Calculated properties

| Compound | Symmetry | System | Theory | Result |
|---|---|---|---|---|
| Cd3 Mg2 S4 Te1 | #119 | Fe_Mg | r2SCAN+rVV10 with HSE06 band edges | spectral width of the emission at T = 300 K (e⁻ capture, initial q = +1) 0.33 eV |
| SrSi6N8 | Imm2 | Si vacancy, site 4d at 0 0.37 0.49 | r2SCAN with HSE06 band edges | spectral width of the emission at T = 300 K (e⁻ capture, initial q = -1) 0.65 eV |